| Crystal | System | Functional | Remark | ¹¹⁵In nuclear quadrupole coupling constant (C_Q) [MHz] | Asymmetry ηQ of the quadrupole coupling tensor |
|---|---|---|---|---|---|
| low-density a-InGaZnO4 (ρ = 5.53 g/cm³) | In atom (neighbours O at 2.03, 2.05, 2.07 and 2.13 Å; nearest metal Zn at 3.11 Å; 2.36 Å from the defect) at an O vacancy (charge +2; the missing O was bonded to 2 In and 1 Ga; nearest metals In at 2.4 Å, In at 2.5 Å, Ga at 2.9 Å, Ga at 3.0 Å and Zn at 3.1 Å) | LAK on r2SCAN geometries | such values missed their lab check, which had only other elements; a learned potential made the glass | -311 | 0.56 |